First-principles data

| formula | space group | case | theory | ¹⁷O quadrupole coupling constant [MHz] | N↑ − N↓ in the atom's Voronoi cell [electrons] |
|---|---|---|---|---|---|
| monoclinic HfO₂ | P2₁/c | Mg-Sc pair (Mg_Hf–Sc_Hf), charge 0, spin 1/2, about C1 symmetry, nucleus: O with 3 Hf at 2.05 to 2.12 Å, 3.26 Å from the atom with the most spin | r2SCAN on HSE06 geometries | -0.91 | 0.073 |